DFT results

According to the study of a defect in HSE06 (with r2SCAN's lattice and size correction), Bi on Cd's site in CdBeSe2 (Pna21) has a depth of the defect donor level from the conduction band edge (HSE06 hybrid functional) of 0.81 eV, a defect acceptor ionization energy EA − EV calculated with HSE06 of 2.24 eV and a HSE06 energy separation between the deepest defect level and the nearest band edge of 0.81 eV.
At the the study of a defect in HSE06 (with r2SCAN+rVV10's lattice and size correction) level, Ge on As's site in MgSnAsP (I212121) shows a depth of the defect donor level from the conduction band edge (HSE06 hybrid functional) of 1.45 eV, a defect acceptor ionization energy EA − EV calculated with HSE06 of 0.80 eV and a HSE06 energy separation between the deepest defect level and the nearest band edge of 0.80 eV.
At the a hydrogen-like model (on r2SCAN's band mass) level, Cl on N's site in InAl2N3 (Cmc21) (remark: a hydrogen-like estimate) shows a depth of the defect donor level from the conduction band edge (HSE06 hybrid functional) of 0.04 eV and a HSE06 energy separation between the deepest defect level and the nearest band edge of 0.16 eV.
At the the study of a defect in HSE06 (with r2SCAN+rVV10's lattice and size correction) level, substitutional As on the C site in C6O2F4 (P21/c) shows a depth of the defect donor level from the conduction band edge (HSE06 hybrid functional) of 2.42 eV and a HSE06 energy separation between the deepest defect level and the nearest band edge of 0.41 eV.